First-principles data

DFT (r2SCAN) gives AgAlSO₅ (space group C2/c) an energy of formation of -1.7 eV per atom.
DFT (r2SCAN) predicts that Hf₃MoC₄ (space group Pm3̄m) has an energy of formation of -0.8 eV per atom.
DFT (r2SCAN) gives Cs₂CaH₄ (space group I4/mmm) an energy of formation of -0.5 eV per atom.
hybrid DFT (HSE06) predicts that YAuNiGe2 (space group I-4m2) (remark: doubtful: it includes the strain energy of another functional's geometry) has an energy of formation of -0.6 eV per atom.